Calculated properties

| crystal | space group | system | theory | remark | result |
|---|---|---|---|---|---|
| HCOOH* → CHOH* + O* on Ir(211) at an hfac precoverage of 1.6 nm⁻² | - | 1.82 nm² cell, hfac: hexafluoroacetylacetonate | harmonic transition-state theory on optB88-vdW//rev-vdW-DF2 | the same calculation in rev-vdW-DF2 missed its lab check on clean surfaces' barriers | log10 of the forward rate constant in s⁻¹ (200 °C) 2.3; log10 of the forward rate constant in s⁻¹ (300 °C) 4.0; log10 of the forward rate constant in s⁻¹ (400 °C) 5.2; log10 of the backward rate constant in s⁻¹ (300 °C, per site at unit coverages) 3.7 |
| wurtzite ZnO | P63mc | Cu on Zn's site next to In on Zn's site, charge +1, spin 1/2, about C1 symmetry, nucleus: O with 2 Zn at 1.99 Å, 1 In at 2.03 Å and 1 Cu at 2.14 Å, 2.14 Å from the atom with the most spin | HSE06 | - | quadrupole coupling eQVzz/h of ¹⁷O -2.19 MHz; field-gradient asymmetry η 0.63; net spin on the atom (in its Voronoi cell) 0.003 electrons; net p spin on the atom (in its PAW sphere) 0.003 electrons |